With HSE06 hybrid DFT, we obtain for interstitial H near the interface of monoclinic HfO2(001) on amorphous SiO2 (0.9 Å into the amorphous SiO2 from interface 1, bonded to 1 O at charge +1, bonded to 1 Si at charge -1) (remark: one site in one model; shallow levels aren't counted) a stable charge with the Fermi level at the VBM of monoclinic HfO2 of 1 e and a stable charge with the Fermi level at the CBM of monoclinic HfO2 of -1 e.